First-principles data

DFT-LDA gives MoSiGe in P3$_{2}$12 (remark: doubtful: it includes the strain energy of another functional's geometry) an energy of mixing from MoSi2 and MoGe2 in the P6222 structure of 27.07 meV/atom.
HSE03 gives Mo3Si4Ge2 in C2 (remark: doubtful: it includes the strain energy of another functional's geometry) an energy of mixing from MoSi2 and MoGe2 in the P6222 structure of 25.59 meV/atom.